First-principles data

Task: estimate the hybrid DFT (HSE06) result for a (100) slab of VAg2KO4 (I-42m) (14.5 Å thick).
Answer: computed band gap 2.66 eV

Task: estimate the SOGGA11 result for a Zn dopant on a Ga site (Zn_Ga) (site 3 of 7) in Ga13Mg3 (Amm2) (1 out of 26) (remark: doubtful: it includes the strain energy of another functional's geometry).
Answer: substitution energy 0.11 eV

Q: What does HISS give for the (100) surface of CeIr2Sn2 (P4/nmm) (4.4 Å film) (remark: doubtful)?
A: The work function is 3.77 eV.

Task: estimate the DFT (PBEsol) result for BaYSe2H (P4/mmm).
Answer: volume 25.6 Å³ per atom

Q: What does DFT (r2SCAN) give for a (10-10) thin film of SnInPd4Ca2 (thickness ≈ 8 Å, Eu substituted for the outermost Ca)?
A: The density of states within about 0.2 eV of the Fermi level is 0.681 states/eV per atom, the spin polarisation near the Fermi level is 33.17 % and the largest spin moment on one atom is 6.941 μB.

Q: What does Stillinger-Weber (force field) give for ordered Hg0.6Zn0.4Te (R3m)?
A: The bulk modulus is 47 GPa.

Task: estimate the DFT (LDA) result for the (100) surface of Cu5Ge (C2/m) (11.4 Å film).
Answer: density of states within about 0.2 eV of the Fermi level 0.311 states/eV per atom

Task: estimate the DFT (r2SCAN) result for a Cd dopant on a Cu site (Cd_Cu) in CuCNS (P6_3mc) (1 out of 8).
Answer: lattice constant a 3.863 Å, lattice constant c 11.05 Å, mean distance from the doped site to its nearest neighbour 2.253 Å and change in volume per atom 5.477 %

Q: What does DFT (r2SCAN) give for ZnPd4Sc5 (P4/mmm)?
A: The density of states within about 0.4 eV of the Fermi level is 0.675 states/eV per atom.

Q: What does DFT (r2SCAN) give for Br substituting for O (site 1 of 3) in a sheet of AsO2 (1 in 16)?
A: The substitution energy is 1.22 eV.

Task: estimate the DFT (PBEsol) result for a neutral Y interstitial in Y8CGe3Te4 (R-3m) (32-atom cell, from the pure elements) (remark: doubtful).
Answer: formation energy 2.22 eV

Task: estimate the r2SCAN-L result for V4CrIr5 (P4/mmm).
Answer: density of states within about 0.2 eV of the Fermi level 1.071 states/eV per atom

Task: estimate the mBJ result for InS (Pnnm).
Answer: computed widest gap near the Fermi level 2.171 eV and computed gap between filled and empty levels 2.171 eV
Experimentally, it has a band gap of 2.07 eV (orthorhombic, 4.2 K).

Task: estimate the DFT (r2SCAN) result for NiPdFe (I4mm).
Answer: density of states within about 0.2 eV of the Fermi level 0.637 states/eV per atom, mean Fermi velocity 4.749 10⁵ m/s, spin polarisation near the Fermi level -54.75 % and largest spin moment on one atom 3.082 μB

Q: What does SCAN give for Al4Co2Ir (Cmmm)?
A: The density of states within about 0.4 eV of the Fermi level is 0.424 states/eV per atom.

Q: What does DFT (r2SCAN) give for a Co dopant on a Ni site (Co_Ni) (site 3 of 5) in Ni5PtFe (R3m) (doped with 5% cobalt)?
A: The density of states within about 0.4 eV of the Fermi level is 0.984 states/eV per atom, the spin polarisation near the Fermi level is -71.37 %, the net spin moment of the cell is 27.81 μB and the largest spin moment on one atom is 2.912 μB.

Q: What does DFT (PBEsol) give for MnFe2Co8Ni (Cmm2) (remark: doubtful)?
A: The density of states within about 0.4 eV of the Fermi level is 1.240 states/eV per atom, the spin polarisation near the Fermi level is -36.04 %, the shear modulus (Hill average) is 111.0 GPa, the Young's modulus (Hill average) is 283.3 GPa, the largest spin moment on one atom is 2.463 μB and the Poisson's ratio (Hill average) is 0.276.

Q: What does PBEsol+DMFT give for a F dopant on an O site (F_O) (site 5 of 5) in H2CuSeO5 (P-1) (1 out of 20)?
A: The largest lasting moment of a d shell in the paramagnet is 0.957 μB and the largest instantaneous moment of a d shell is 1.000 μB.

Q: What does HSE06+D3 give for BaSe2O5 (C2/c)?
A: The mean spacing of the layers is 5.929 Å.

Q: What does r2SCAN+D3(BJ) give for a neutral N vacancy (V_N) (site 1 of 3) in Ga6N3P2As (Pm) (relative to the pure elements, supercell of 24 atoms)?
A: The formation energy is 2.62 eV.

Q: What does r2SCAN+SOC give for an Ag dopant on a Ca site (Ag_Ca) in Ti2CaO4 (Cmcm) (1 out of 6)?
A: The density of states within about 0.4 eV of the Fermi level is 0.400 states/eV per atom.

Q: What does HISS give for a (10-10) slab of Ga4NiPd2Ca (R-3m) (6.0 Å thick)?
A: The computed band gap is 0.00 eV.

Q: What does HSEsol give for the (001) surface of CoNi2Se4 (C2/m) (5.3 Å film) (remark: doubtful: it includes the strain energy of another functional's geometry)?
A: The surface energy is 0.90 J/m².

Task: estimate the r2SCAN+D3(BJ) result for a sheet of HfNAt (Pmmn) (2 layers).
Answer: hole mass (harmonic mean over directions) 0.229 m_e